Simulation summary

Ca6Se5S (C2/m) by r2SCAN+rVV10 -> elastic constant (C44) 45.6 GPa, elastic constant (C55) 45.6 GPa, elastic constant (C66) 38.1 GPa, elastic constant (C15) -10.5 GPa, elastic constant (C25) 10.5 GPa, elastic constant (C35) 0.0 GPa
Ag2MgGeO4 (I-4) by r2SCAN -> distance to the next valence band 0.14 eV
SbPO2Cl6 (P21/c) by r2SCAN+rVV10 shifted to the HSE06 gap -> refractive index at long wavelengths 1.75, electronic permittivity 3.05, refractive index at 589 nm 1.78, birefringence at long wavelengths 0.067, birefringence at 589 nm 0.075, Abbe number 29
RbCdClF2 (P4mm) by r2SCAN + SOC -> r2SCAN gap with the coupling 4.01 eV
YUSi2O8 (I-4m2) by r2SCAN+U -> volume 12 Å³/atom
Dy2Co(SO4)2(TeO3)2 (P-1) by r2SCAN+U shifted to the HSE06 gap -> refractive index at long wavelengths 1.82, electronic permittivity 3.30, refractive index at 589 nm 1.84, birefringence at long wavelengths 0.084, birefringence at 589 nm 0.092, Abbe number 44
ordered K0.2Na0.8I (Immm) by r2SCAN + SOC -> valence spin splitting 0.00 meV, valence spin splitting coefficient α 0.00 eV Å, conduction spin splitting 0.00 meV, conduction spin splitting coefficient α 0.00 eV Å
potassium samarium sulfide (KSmS2) (R-3m) by r2SCAN+rVV10 -> electrons per atom (filled shells, K 3p) 6.0, band centre from the valence band top (filled shells, K 3p) -12.62 eV, electrons per atom (filled shells, Sm 5d) 1.8, electrons per atom (filled shells, S 3p) 4.9, band centre from the valence band top (filled shells, S 3p) -1.33 eV
wolframite-type ScNbO4 by r2SCAN -> field gradient Vzz (Sc) 2.08 ×10²¹ V/m², field gradient's asymmetry (Sc) 0.84, quadrupole coupling size (Sc) 11.0 MHz, highest NQR line (Sc) 2.19 MHz, field gradient Vzz (Nb) 6.89 ×10²¹ V/m², field gradient's asymmetry (Nb) 0.45
strontium silver bismuth selenide (SrAgBiSe3) (P21/m) by r2SCAN+rVV10 -> electron mass (along b) 0.14 m_e, electron mass (at 3° from a) 0.38 m_e, electron mass (at 3° from the normal to the ab plane) 7.8 m_e
rubidium strontium bromide (RbSr3Br7) (C2/m) by r2SCAN+rVV10 -> mean Bader basin volume (Rb) 31.6 Å³, mean Bader basin volume (Sr) 19.5 Å³, mean Bader basin volume (Br) 41.8 Å³
Er8CoGa3 intermetallic (P63mc) by r2SCAN -> shear modulus 34.9 GPa, Young's modulus 88.4 GPa, Poisson ratio 0.27, density 9.30 g/cm³, hydrostatic bulk modulus 62.4 GPa, universal anisotropy index 0.49
BaMg5 (P6/mmm) by r2SCAN -> volume 29 Å³/atom
C24H12Cl4FeO10S8 (C2/m) by r2SCAN+rVV10 -> site moments (Fe) 3.81 μB
strontium magnesium titanium oxide (SrMg30TiO32) (P4/mmm) by r2SCAN+U shifted to the HSE06 gap -> refractive index at long wavelengths 1.74, electronic permittivity 3.03, refractive index at 589 nm 1.76, birefringence at long wavelengths 0.000, birefringence at 589 nm 0.000, onset of direct absorption at 1 per μm 5.68 eV
Cs2LuP2S7 (C2) by r2SCAN+rVV10 -> volume 26 Å³/atom
potassium barium neptunium oxide (K2Ba2NpO6) (C2/m) by r2SCAN+U -> mean Bader charge (K) 0.84 e, mean Bader charge (Ba) 1.55 e, mean Bader charge (Np) 2.74 e, mean Bader charge (O) -1.25 e
BiP4O12 (C2/c) by r2SCAN -> mean Bader basin volume (Bi) 14.5 Å³, mean Bader basin volume (P) 2.8 Å³, mean Bader basin volume (O) 15.8 Å³
sodium manganese tin iodide (Na2MnSnI6) (R3) by HSE06 -> calculated band gap 2.9 eV
BaAu intermetallic (Cmcm) by r2SCAN -> resistivity times mean free path along worst axis 26.7 ×10⁻¹⁶ Ω m²
Sr3ZrSi2O9 (P21/c) by r2SCAN -> elastic constant (C46) -0.3 GPa
rubidium calcium neptunium oxide (Rb3CaNp2O9) (P-3m1) by r2SCAN -> sizes of spin moments (with spin-orbit coupling, Np) 0.47 μB
GaSnI2Cl (Cmcm) by r2SCAN+rVV10 -> hole density of states mass 1.0 m_e, effective density of valence states at 300 K 2.7e+19 per cm³, distance to the next valence band 0.18 eV
strontium iridium silicide (SrIrSi3) (I4mm) by r2SCAN -> volume 18 Å³/atom
Sr2SbO2Se2 (C2/m) by r2SCAN -> absorption of a small sphere in water (400 to 700 nm) 7.4 μm²/μm³, absorption of a small sphere in water (700 to 1350 nm) 3.6 μm²/μm³
strontium lanthanum tantalum oxide (Sr2LaTaO6) (P21/c) by r2SCAN -> mean Bader charge (Sr) 1.62 e, mean Bader charge (La) 2.11 e, mean Bader charge (Ta) 3.01 e, mean Bader charge (O) -1.39 e
Fe4Rh2Pd3 intermetallic (P-3m1) by r2SCAN -> volume 14 Å³/atom
ZrTi7Co5 intermetallic (Imm2) by r2SCAN -> plasma frequency 1.41 eV, rms Fermi velocity 1.00 ×10⁵ m/s, resistivity times mean free path 27.4 ×10⁻¹⁶ Ω m², lowest plasma frequency 1.24 eV, highest plasma frequency 1.49 eV, resistivity times mean free path along best axis 24.1 ×10⁻¹⁶ Ω m²
MnRhGeO6 (P42nm) by r2SCAN+U -> magnetisation 0.27 T
TbNiAl2 intermetallic (Cmcm) by r2SCAN -> reflectance (450 nm) 50 %, reflectance (550 nm) 54 %, reflectance (633 nm) 54 %, reflectance (650 nm) 55 %
Ba2Ru2Ga5 intermetallic (P4/mmm) by r2SCAN -> nearest neighbours (Ru–Ga) 2.34 Å, nearest neighbours (Ba–Ga) 3.36 Å
sodium lithium uranium oxide (Na3Li2UO6) (C2/m) by r2SCAN -> site moments (U) 0.05 μB